Compound, Symmetry, Case, Functional, Remark, Result
Ti₂GeN, R3̄m, -, LAK, -, V/N 13.3 Å3/atom
CoSn₂ (cobalt distannide), Fm3̄m, -, r2SCAN, -, minimum optical phonon frequency ω_min at the Γ point (imaginary modes negative) 147.5 cm⁻¹
W₂Si₃C₅, R3m, -, HSE12, -, calculated Eg 0.00 eV
Ti₄RhCu₃, P4mm, -, r2SCAN, -, V/N 14.4 Å3/atom
MoN₂ (molybdenum dinitride), P6₃/mmc, uniaxially strained by +1.6% along [11̄00], RS-DDH, -, calculated smallest direct gap 1.416 eV
Hg₂BC₂, I4/mmm, -, optB86b-vdW, -, E_form 1.24 eV/atom
Zr₄LiZn₃, P4/mmm, -, r2SCAN, -, E_form -0.15 eV/atom
La₂ZnO₂, I4/mmm, -, PBEsol, doubtful, ρλ figure of merit for c-axis transport 43.98 10⁻¹⁶ Ω m²
Lu₂BiSbO₈, C2, -, r2SCAN+D3(BJ)-ATM, -, "hole eff. mass (directional harmonic avg.) 3.250 m_0; E_mix (ref. LuBiO₄ and LuSbO₄, both C2/c) 7.394 meV/atom"
Rb₅KO₂Te, P4/mmm, -, PBEsol, doubtful: the gap is so narrow that the bands may be inverted, electron effective mass 0.33 m_0
GaAlNP, P3m1, under an applied pressure of 4.5 GPa, HSE06, -, V/N 14.9 Å3/atom
CuBS₂, I4̄2d, (110)-plane biaxial strain: +1%, PBEsol, without LO-TO splitting, top zone-centre optical mode 652 cm⁻¹
ZrZnGe₂, P4/nmm, -, SevenNet-l3i5 (machine-learned potential), -, V/N 17.6 Å3/atom
B2BrI5, Pm, at 4 GPa, HSE06+D3, -, calculated smallest direct gap 3.126 eV
Tl₂ThSnS₄, P2/m, -, PET-MAD-S 1.6 (machine-learned potential), -, shear modulus (VRH average) 20.49 GPa; Young's modulus (Voigt–Reuss–Hill average) 52.56 GPa; Poisson's ratio (Voigt–Reuss–Hill average) 0.282; polycrystalline P-wave velocity 3.209 km s⁻¹; polycrystalline transverse sound velocity 1.767 km s⁻¹; ΘD (elastic) 192.9 K
LiBSe2, I-42d, at 4.5 GPa, r2SCAN+D3(BJ), without LO-TO splitting, top zone-centre optical mode 651 cm⁻¹